First-principles data

GeO6SrTe (space group P312, No. 149) was studied in HSE, where its calculated E_g equals 5.2 eV.

ThOS (space group P4/nmm) (temperature: 300) was studied in Boltzmann equation in PET-MAD, on a structure that the potential relaxed and DFT didn't, where its wave-like tunneling fraction of κ_L at room temperature from the Boltzmann transport equation with a machine learning potential equals 1 %, its 4-phonon scattering normalised by total scattering for heat-transporting modes at room temperature (phonon Boltzmann equation, MLFF) equals 3 % and its MFP below which phonons contribute 50% of κ_lat at room temperature (ML potential, BTE) equals 25.2 nm.